First-principles data

Calculations on fluorinated monoclinic HfO2(001), with 7.6 bridging F per nm², after replacing 1.9 O per nm² by 2 F each (1.05 nm² cell) with r2SCAN+rVV10 (remark: from a provisional projection; the starting surface has a lower form) yield an initial average ICOHP of the back bonds to fluorine and oxygen left intact by the modification, for surface hafnium that binds 1 of the introduced fluorine atoms of -3.95 eV and an average ICOHP per intact back bond to F or O on the modified surface, for surface Hf coordinated by 1 added F of -4.50 eV.